DFT results

| crystal | space group | system | theory | remark | result |
|---|---|---|---|---|---|
| α-aluminum(III) oxide | - | complex of Zn incorporated on the Al sublattice and a H interstitial, net spin 2 μB at charge +2 and 1 μB at charge +1 | DFT-r2SCAN | it has rearranged away from the named sites; one vibration describes it poorly; one charge would lose its carrier to a band; from an extrapolated curve; such values missed their lab check | Huang-Rhys parameter for charge state +2, from the relaxed geometry of charge state +1 11 |
| α-quartz SiO2 | P3221 | Ge on Si's site next to interstitial Na, net spin 0 μB at charge +1 and 1 μB at charge 0, in a metastable form at charge +1 | DFT-r2SCAN | one charge is never the lowest (negative U); one vibration describes it poorly; such values missed their lab check | Huang-Rhys parameter for charge state +1, from the relaxed geometry of charge state 0 120; effective vibrational energy ħΩ of the charge +1 state along the +1/0 configuration coordinate 21 meV; effective vibrational energy ħΩ of the charge 0 state along the +1/0 configuration coordinate 27 meV; luminescence band width at 0 K for capture of a hole by the defect with charge 0 0.63 eV |
| cubic diindium trioxide | - | complex of Zn incorporated on the In sublattice and an In vacancy, on the In site with 6 O neighbours at a mean 2.18 Å and the In site with 6 O neighbours at a mean 2.19 Å, net spin 0 μB at charge -2 and 1 μB at charge -3, in a metastable form at charge -2 | DFT-r2SCAN | one charge is never the lowest (negative U); a lower electronic state was found; the pair isn't bound at some charges; one vibration describes it poorly; from an extrapolated curve; such values missed their lab check | Huang-Rhys parameter for charge state -3, from the relaxed geometry of charge state -2 120 |
| HfZrO4 | Pc | Au on Hf's site, net spin 1 μB at charge -2 and 0 μB at charge -3 | DD-r2SCAN | it has rearranged away from the named sites; one vibration describes it poorly; such values missed their lab check | Huang-Rhys parameter for charge state -2, from the relaxed geometry of charge state -3 92; effective vibrational energy ħΩ of the charge -2 state along the -2/-3 configuration coordinate 17 meV; Huang-Rhys parameter for charge state -3, from the relaxed geometry of charge state -2 74; effective vibrational energy ħΩ of the charge -3 state along the -2/-3 configuration coordinate 16 meV; free-to-bound emission linewidth at 0 K (electron capture in charge state -2) 0.39 eV |